Task: estimate the LDA (VWN) result for Ca2LaP2 (#166).
Answer: computed E_g 0.0 eV

Task: estimate the PET-OMat-S (machine-learned potential) result for Hf2Co3Al (#65).
Answer: B_0 151 GPa

Q: What does HSE12+SOC give for In2WO6 (#162) (remark: doubtful)?
A: The hole effective mass (harmonic mean over directions) is 1.218 m₀.

Task: estimate the DFT-r2SCAN result for ScCd3AlO6 (#160) (at 4 gigapascals).
Answer: frequency of the lowest Γ-point optical mode (negative values denote imaginary frequencies) 10.94 1/cm